First-principles data

| Crystal | Symmetry | System | Functional | Remark | Result |
|---|---|---|---|---|---|
| ZrSi2 | Cmcm | freestanding [100]-oriented nanowire, 1.32 nm in diameter,, modeled as a periodic Zr10Si20 cell of 30 atoms | DFT-r2SCAN | not checked against measurements; partly reconstructed from the ideal cut | energy ΔE above the bulk crystalline phase (T = 0 K) 0.553 eV per atom; excess energy per unit nominal surface area at 0 K 1.74 J m⁻² |
| monoclinic HfO2 | P21/c | La on Hf's site next to W on Hf's site, in its lowest form at each charge | DFT-HSE06 | not checked against measurements | ΔE_form at ε_vol = -1.5% (hydrostatic), q = +1, EF at VBM 153 meV; ΔE_form at ε_vol = +1.5% (hydrostatic), q = +1, EF at VBM -203 meV; formation energy at -2% (001) biaxial strain relative to the unstrained crystal, charge state +1, Fermi level at the valence band maximum 124 meV; formation energy at +2% (001) biaxial strain relative to the unstrained crystal, charge state +1, Fermi level at the valence band maximum -335 meV; ΔEf (q = +1, EF = E_VBM) at -1% strain under uniaxial stress along [100] 25 meV; ΔEf (q = +1, EF = E_VBM) at +1% strain under uniaxial stress along [100] -38 meV |
| amorphous Ga-Zn oxide (Ga:Zn = 1:5) | - | Zn atom (neighbours O at 1.83, 1.88 and 1.90 Å; nearest metal Zn at 2.90 Å; 2.32 Å from the defect) at an O vacancy (charge +2; the missing O was bonded to 4 Zn; nearest metals Zn at 1.9 Å, Zn at 2.0 Å, Zn at 2.3 Å, Zn at 2.4 Å and Ga at 2.9 Å) | LAK on r2SCAN geometries | such values missed their lab check; a learned potential made the glass | ⁶⁷Zn NQCC (C_Q) 60.7 MHz; η (EFG) 0.30 |
| dissociation of adsorbed CO into adsorbed C and O atoms on the Si/Ti-terminated Ti5Si3(0001) surface | - | - | RPBE//rev-vdW-DF2 | not checked against measurements; the program warned about an electronic state; an adsorbed atom has sunk below the surface | reaction energy with each species adsorbed separately -4.29 eV |
| rhodium (111) surface, bare before adsorption, with 4.0 × 10¹⁴ Cl atoms/cm² adsorbed | - | 0.75 nm² surface cell | r2SCAN+rVV10 | r2SCAN+rVV10's magnetism here may be an artefact; this method missed its lab check on level shifts | work function Φ 5.15 eV; ΔΦ relative to the unmodified surface -0.09 eV |
| first transition state in the aqueous cleavage of the Si-N bond of SiCl(OH)2-NHSiH3 (a cluster model of nitride with leftover Cl) by OH⁻ with N(CH3)4⁺ | - | 3 further explicit waters, etchant at 1 mol/L, its parts already together, associative path; at this point: Si-O forms and H transfer | B3LYP-D4/C-PCM | - | length of the Si–N bond to the leaving group 1.704 angstrom; abs(ν_imag) 130 cm-1; length of the forming Si–O bond 2.666 angstrom; angle θ between the incipient bond and the bond to the leaving group (LG) 82 degrees |
| restructured α-cristobalite-phase SiO2(101) with NH2 present, after adsorbing 1.2 HF per square nanometre | - | 1.63 nm² surface cell | rev-vdW-DF2//r2SCAN+rVV10 | the surface is metastable, as it has a lower form | vacuum-level shift ΔE_vac from the unmodified surface, with the slab-interior potential as reference 0.32 eV |
| tetragonal perovskite BaTiO3 | - | Ir(Ba), each chemical potential set to the energy per atom of the pure element | r2SCAN with HSE06 band edges | the perfect host is probably unstable at 0 K; not checked against measurements | formation energy with the Fermi level at midgap 8.10 eV; thermodynamically stable charge state at EF = E_VBM + Eg/2 1 e |
| monoclinic ZrO2(-111) hydroxylated to 4.5 bridged OH groups/nm² | - | surface O atom (bonded to 3 Zr, and to Al of the adsorbate; 0.8 Å below the adsorbate-free surface's top heavy atom) beside intact adsorbed AlCl3, at a coverage of 0.75/nm² | r2SCAN+rVV10 | a bond of the surface opens | shortest O–Zr bond length 2.24 angstrom; largest bonded O–Zr distance 2.37 angstrom; O–Al(ads) bond length 1.91 angstrom |
| wet chemical oxidation of the Si-Si bond of SiF3-SiH2SiH3 (Si cluster model) with aqueous H2O2 | - | reactants plus 3 explicit H2O, etchant conc. 1 M, multistep oxidative route | ωB97M-V/C-PCM//B3LYP-D4 | this method missed its lab check; the change with temperature is unreliable | log10 of the per-bond transition state theory rate in s⁻¹ at 80 °C in 1 M etchant 1.1 |
| AlN (P63mc) with C on 2.78% of the Al sites (1.3×10²¹ cm⁻³) | - | periodic array of neutral dopants, at the undoped r2SCAN lattice, site symmetry m, no spin-orbit coupling | HSE06 on r2SCAN geometries | not checked against measurements | computed band center of the lowest spin-minority impurity band in the band gap, measured from the valence band maximum 0.91 eV; computed low-energy edge of the first minority-channel impurity band in the forbidden gap, referenced to the valence band edge 0.81 eV; computed top of the lowest minority-spin impurity-derived gap band above Ev 0.97 eV; filling of the lowest minority-spin dopant-induced band in the energy gap 100 %; C-projected weight of the lowest spin-minority gap impurity band 0.0 %; weight of the lowest minority-spin in-gap impurity band on the atoms neighboring C 68 % |
| non-crystalline In–Ga–Zn oxide with [In]:[Ga]:[Zn] = 3:2:1 | - | O atom (bonded to 2 In, 1 Ga and 1 Zn; to 2 In and 1 Ga without the defect; 3.84 Å from the defect) at interstitial H (charge +1; as a hydroxyl; nearest metals Zn at 2.4 Å, In at 2.5 Å, Zn at 2.5 Å, Ga at 2.6 Å and Zn at 2.7 Å) | DFT-r2SCAN | not checked against measurements; a learned potential made the glass; without the cell's charged background, about 0.2 eV higher per unit of positive charge; with the core hole its sign may differ | initial-state O 1s core-level binding energy shift relative to the O average in the defect-free film 0.65 eV; O 1s binding energy shift without final-state effects, relative to the same atom in the absence of the defect 0.52 eV |
| Ta2N | P-3m1 | unsupported (01-11) film with a thickness of 0.47 nm, made, slab of 6 atomic layers cleaved to leave Ta 0.18 Å above the underlying N plane on each face | PBEsol on rescaled r2SCAN geometries | this method missed its lab check on elements' work functions | work function Φ 3.82 eV |
| Si dangling bond with two Si and one O back bonds near the Si(001)/HfSiO4 interface | - | 0.6 Å into the Si from interface 2, the lower (001) face of Si against HfSiO4, total charge 0, reaction: Si-F + H2O → Si-OH + HF | HSE06 + transition-state theory with a kT/h prefactor | one path at one site in one model; not checked against measurements | log10 of the ZPE-corrected forward rate constant in s⁻¹ at 125 °C -10.4; log10 of the ZPE-corrected forward rate constant in s⁻¹ at 400 °C -0.6; log10(k_rev/s⁻¹) with zero-point energy correction at 125 °C 0.4; log10(k_rev/s⁻¹) with zero-point energy correction at 400 °C 5.7 |
| Hf(NH3)Cl2* → Hf(NH3)Cl* + Cl* on Hf/N-terminated HfN(100) | - | - | harmonic transition-state theory on RPBE//rev-vdW-DF2 | - | log10(k1/s⁻¹), forward step, T = 200 °C 3.0; log10(k1/s⁻¹), forward step, T = 300 °C 4.6; log10(k1/s⁻¹), forward step, T = 400 °C 5.8 |
| clean InP(110) | - | neutral As atom on P's site, 1.47 nm² cell | RPBE//r2SCAN+rVV10 | r2SCAN+rVV10 missed its lab check | E_seg(6→surface), negative = favourable -0.27 eV; subsurface segregation energy from layer 6 to layer 2, negative if favored -0.02 eV; ΔE_seg from layer 6 to layer 3, negative when the atom prefers layer 3 -0.04 eV; segregation energy from layer 6 to layer 4, negative if favorable 0.00 eV |
| amorphous In-Zn mixed oxide with a molar In-to-Zn ratio of 1:5 | - | Zn atom (neighbours O at 1.94, 1.96 and 2.03 Å; H at 1.70 Å; nearest metal Zn at 3.00 Å; 1.7 Å from the defect) at an O vacancy holding one H (charge -1; as H on metal; the missing O was bonded to 2 In and 2 Zn; nearest metals Zn at 1.8 Å, In at 2.3 Å, In at 2.4 Å, Zn at 2.7 Å and Zn at 3.6 Å) | DFT-r2SCAN | not checked against measurements; a learned potential made the glass; it may ionize in a larger cell; metals trap two of the electrons, and in HSE06 such forms are almost never as stable as charge +1; without the cell's charged background, about 0.2 eV higher per unit of positive charge; with the core hole its sign may differ | initial-state Zn 1s core-level binding energy shift relative to the Zn average in the defect-free film 0.49 eV; Zn 1s binding energy shift without final-state effects, relative to the same atom in the absence of the defect 0.67 eV |
| bare Au(111) | - | ordered monolayer of the amine C12H27N (R-NH2 → RNH2*, R = dodecyl) | BEEF-vdW on rev-vdW-DF2 geometries | not checked against measurements; without the herringbone reconstruction; a small difference, which magnifies errors | differential reaction energy per molecule from 3.92 to 4.58 molecules/nm² (negative = favorable) -1.6 eV |
| AlSb | F-43m | Be_Al at the Al core of the 30° Shockley partial dislocation, Burgers vector 1/6⟨112⟩, line along ⟨110⟩, glide plane (111), core structure: glide set, with its core atoms paired along the line, one defect per 17.5 Å of line | DFT-r2SCAN | not checked against measurements; includes the potential of a charged line, which depends on the cell | +1/-1 charge-state transition energy at the dislocation core, referenced to the bulk valence band edge 0.62 eV |
| interstitial H in amorphous In-Sn-Zn oxide (In:Sn:Zn = 1:1:1) | - | 150-atom sample no. 4 | DFT-HSE06 | a learned potential made the glass; not checked against measurements; the RPA puts such levels lower in energy | conduction band minimum minus the (+1/-1) transition level from the lowest formation energy over sites in each charge state (only the hydride included for -1) -1.31 eV; depth of the thermodynamic transition level ε(+1/-1) below the CBM, using the most stable site for each charge -0.81 eV |
| GaP | F-43m | recoiling P atom, bonded to 4 Ga, 144-atom cell at 0 K, kicked along [1 0.08 0.09], 55° from pointing at a bonded neighbour, on a line that passes 1.4 Å from the Ga atom 4.3 Å ahead, one trajectory after a recoil of 15.7 eV | DFT-r2SCAN | not checked against measurements | maximum potential energy along the trajectory relative to the perfect crystal 12.81 eV |
| MoOCl4* dissociation to MoCl4* + O* on Zn/Mo(110) with 14.3 Zn atoms/nm² | - | surface cell area 1.12 nm² | harmonic transition-state theory on r2SCAN+rVV10//rev-vdW-DF2 | the same calculation in rev-vdW-DF2 missed its lab check on clean surfaces' barriers; only an estimate, as no saddle converged; may be too fast, as any rise to the separated fragments isn't counted | log10(k1/s⁻¹), forward step, T = 200 °C -0.3; log10(k1/s⁻¹), forward step, T = 300 °C 2.0; log10(k1/s⁻¹), forward step, T = 400 °C 3.6; common logarithm of the reaction probability per molecule striking the surface from the gas at 300 °C 0.0 |
| MoBr4 on the Si-terminated (112) surface of tetragonal MoSi2 bearing 4.0 N(CH3)2 species per nm² | - | surface cell area 1.24 nm² | RPBE//rev-vdW-DF2 | the same calculation in rev-vdW-DF2 missed its lab check on clean surfaces; an adsorbed state may be short-lived; it may split as it lands; it binds differently on the clean surface | adsorption energy difference from the bare surface (positive if weaker) 1.80 eV |
| GaAs | F-43m | H interstitial at the perfect screw (0°) dislocation, Burgers vector 1/2⟨110⟩, line along ⟨110⟩, core structure: glide set, reconstructed with a double period, one defect per 16.0 Å of line | dielectric-dependent r2SCAN hybrid on r2SCAN geometries | the same calculation in r2SCAN missed its lab check in Si | binding energy to the dislocation in charge state +1 (positive = attractive) 1.40 eV |
| tungsten at the Σ27 (115)[1-10] symmetric tilt grain boundary in fcc Cu | - | occupying Cu lattice sites, 1.0 solutes per nm² | PBEsol + Landauer transport | the same calculation in r2SCAN missed its lab check on pure metals' clean boundaries; may depend on the cell's size; may not be converged; the boundary changed form in its last relaxation | solute-induced increase in specific grain boundary resistance 0.302 fΩ m²; areal resistance 0.423 fΩ m²; 1 − T̄ (T̄ = mean electron transmission probability) 32.4 %; Landauer conductance per unit cross-sectional area 0.7655 ×10¹⁵ S/m² |
| Si | - | Si(i), total spin moment of 1 μB in the +1 charge state and 0 μB in the 0 charge state, with a metastable structure in the +1 charge state | DFT-r2SCAN | one charge is never the lowest (negative U); one vibration describes it poorly; such values missed their lab check | S (q = +1, from the q = 0 geometry) 20; energy of the effective phonon mode at charge +1, 1D configuration coordinate for the +1/0 transition 32 meV; S (q = 0, from the q = +1 geometry) 6.8; energy of the effective phonon mode at charge 0, 1D configuration coordinate for the +1/0 transition 20 meV |
| fluorite CaF2 | - | Na(Ca)-Y(Ca) pair, charge-state-specific ground-state geometry | DFT-r2SCAN | not checked against measurements | relaxation volume of the defect with charge 0 0.5 Å3; lower bound over defect orientations of the formation energy change per unit tensile biaxial strain in the (001) plane, defect charge 0 -6 meV/%; (dE_f/dε_∥)_max over orientations, (001) biaxial strain, tension positive, q = 0 -4 meV/%; dE_f/dε for uniaxial stress ∥ [110] (ε > 0 in tension, q = 0, min. over orientations) -3 meV/%; strain sensitivity of the defect formation energy under [110] uniaxial tensile stress, signed maximum over orientations (q = 0) 0 meV/% |
| hydroxylated β-Ga2O3(010), with 5.8 terminal OH and 5.8 bridging OH per nm² | - | reaction O-SnBr3* + H2O → O-SnBr2(OH)* + HBr (co-reactant's ligand exchange; following O-H* + SnBr4 → O-SnBr3* + HBr; the grafted Sn is bonded to one O and two OH of the surface), 1.37 nm² cell | r2SCAN+rVV10 | not checked against measurements | E_ads before reaction (negative = bound) -1.01 eV; energy of reaction between isolated reactants and isolated products 0.71 eV; reaction energy for the lowest-energy site found, between separated reactants and separated products 0.43 eV |
| TaN | P-62m | dissolved Pt, rich limits set by the pure elements or spontaneous vacancies, ignoring other compounds | optB86b-vdW on r2SCAN geometries | not checked against measurements; may not be converged with the cell's size; this route is in doubt | equilibrium interstitial diffusion activation energy Q in the Ta-rich limit, measured from its lowest-energy site 6.52 eV; equilibrium interstitial diffusion activation energy Q in the N-rich limit, measured from its lowest-energy site 9.20 eV |
| dissociation of Ni(CH3C(O)CHC(CH2)O)* into Ni* and CH3C(O)CHC(CH2)O* on Al-terminated Ni2Al3(10-11) | - | - | harmonic transition-state theory on r2SCAN+rVV10//rev-vdW-DF2 | the same calculation in rev-vdW-DF2 missed its lab check on barriers; the saddle is mainly another motion than the bond's breaking | log10(k1/s⁻¹), forward step, T = 200 °C 3.2; log10(k1/s⁻¹), forward step, T = 300 °C 5.1; log10(k1/s⁻¹), forward step, T = 400 °C 6.5; log10(k_rev/s⁻¹) at 300 °C, per site at unit coverages 0.2 |
| gaseous As(OH) | - | name: hydroxoarsenic | binary-encounter-Bethe (BEB) theory on G0W0 levels//ωB97X-D3(BJ) | not checked against measurements | ionization rate constant Kiz for Maxwellian electrons at Te = 2 eV 3.4e-16 m³/s; ionization rate constant Kiz for Maxwellian electrons at Te = 3 eV 2.1e-15 m³/s; ionization rate constant Kiz for Maxwellian electrons at Te = 5 eV 1.1e-14 m³/s; ionization rate constant Kiz for Maxwellian electrons at Te = 10 eV 4.9e-14 m³/s |
| (111) surface of TiN with a full NH overlayer where the next nitrogen layer would lie | - | surface N atom (bonded to 3 Ti; accepting an H bond from N; 0.1 Å below the adsorbate-free surface's top heavy atom) beside reacted NH2 (turned into NH3 (with H from the slab, with no bond to the surface)), at a coverage of 1.08/nm² | r2SCAN on r2SCAN+rVV10 geometries | an idealized termination; other products may be lower | Q_Bader of N (ground state) -1.40 e; Bader charge of N with the core hole (hole charge included) -1.25 e |